DFT results

Compound	Case	Functional	Remark	Result
low-density non-crystalline InGaZnO<sub>4</sub> (mass density 5.24 g/cm³)	O atom (neighbours Zn at 1.92 Å (which has 4 O), Zn at 1.97 Å (4 O), Zn at 2.13 Å (4 O), In at 2.17 Å (6 O)), defect-free, quenched sample 5	LAK ΔSCF on r2SCAN geometries	not checked against measurements; a learned potential made the glass	O 1s XPS binding energy shift vs. the mean over O atoms in the defect-free film -0.42 eV
amorphous SiO<sub>2</sub> with a surface Si-CH<sub>3</sub> density of 4.1 nm⁻²	O atom (in O2; bonded to O, and to Si of the surface) of reacted O2 (turned into CH3O2 (with CH3 from the slab, on Si)), coverage 0.69 per nm²	HSE06 ΔSCF on r2SCAN+rVV10 geometries	not checked against measurements; one small patch, and a learned potential made the glass; other products may be lower	XPS chemical shift of O 1s vs. O bonded to 2 H in H<sub>2</sub>O(g) -1.53 eV
bare Mo(110) slab	O atom (in OH; bonded to H, and to 3 Mo of the surface) of reacted H2O (split into OH (on Mo) and H (on Mo)), coverage 0.89 per nm²	RPBE ΔSCF on r2SCAN+rVV10 geometries	not checked against measurements; other products may be lower	O 1s chemical shift from oxygen bonded to 2 H in the free H<sub>2</sub>O molecule, vacuum-referenced by adding the adsorbate-free surface's work function -3.10 eV
a-Ga-Zn-O (cation ratio Ga:Zn = 1:1)	O atom (neighbours Ga at 1.83 Å (which has 4 O), Ga at 1.92 Å (5 O), Zn at 1.93 Å (5 O)), defect-free, quenched sample 1	HSE06 ΔSCF on r2SCAN geometries	not checked against measurements; a learned potential made the glass	O 1s XPS binding energy shift vs. the mean over O atoms in the defect-free film -0.27 eV
amorphous In-Ga-Zn oxide (In:Ga:Zn = 10:1:1)	O atom (of a hydroxyl; neighbours In at 2.23 Å (which has 6 O), In at 2.35 Å (6 O), In at 2.41 Å (6 O); H at 0.971 Å; 0.97 Å from the defect) at interstitial H (charge +1; as a hydroxyl; nearest metals In at 2.5 Å, In at 2.6 Å, In at 2.6 Å, In at 2.9 Å and In at 3.1 Å)	LAK ΔSCF on r2SCAN geometries	a learned potential made the glass; without the cell's charged background, about 0.2 eV higher per unit of positive charge	O 1s XPS binding energy shift vs. the mean over O atoms in the defect-free film 1.63 eV